First-principles data

Crystal; Space group; System; Theory; Remark; Result
Sc3CoIn2; P4/mmm; -; r²SCAN+rVV10; -; net spin moment 0.11 μB/atom
Y6Pt13Ga4; Im-3m; -; DFT-PBEsol; -; density of states within about 0.4 eV of the Fermi energy 0.378 states/eV per atom
Ti2VSi3; Amm2; neutral Si_Ti (site 1 of 2), 36 atoms per supercell; BEEF-vdW; -; density of states within about 0.4 eV of the Fermi energy 0.637 states/eV per atom
Sc4Zn3Al; R-3m; (11-20) surface, 11.7 Å film; HSE12; -; density of states within about 0.2 eV of the Fermi energy 0.597 states/eV per atom
V4SiSb2(1 0 1) slab; I4/mcm; 4.2 Å thick; DFT-r2SCAN; -; E_vac − E_F 4.51 eV
double perovskite Ca2AlTaO6(0 1 0) slab; -; 5.4 Å thick; DFT-HSE06; -; ionisation energy 5.99 eV
Ba2AgO4(0 0 1) slab; I4/mmm; 19.3 Å thick; DFT-r2SCAN; -; surface formation energy 0.52 J m⁻²
chalcopyrite CuGaS2; -; Se_S, substituted fraction x = 1/16; AM05; doubtful: it includes the strain energy of another functional's geometry; ΔE_sub 0.37 eV
Mg5Sc4; I4/mmm; -; DFT-PBEsol; -; "density of states within about 0.4 eV of the Fermi energy 1.011 states/eV per atom; isotropic shear modulus μ (Hill approximation) 16.84 GPa; modulus of elasticity (Hill average) 45.15 GPa; elastic stiffness c11 87.41 GPa; elastic stiffness c12 14.72 GPa; elastic stiffness c13 37.81 GPa"
NiPdSi; P-62m; -; DFT-r2SCAN; -; "elastic stiffness c44 98.98 GPa; Poisson's ratio (Voigt–Reuss–Hill average) 0.393; longitudinal sound speed in the polycrystalline material 5.418 km s⁻¹; S-wave velocity of the polycrystalline material 2.276 km s⁻¹; elastic Debye temperature θ_D 329.4 K"
Ni6Zn2Ge; -; (10-10)-oriented film, about 12 Å thick, orientation given in the ordered crystal's axes, with palladium in place of the outermost nickel; DFT-PBEsol; -; E_vac − E_F 4.95 eV
RhZn2Ga; P4/mmm; -; DFT-r2SCAN; -; "a 3.747 angstrom; c-axis length 3.911 angstrom"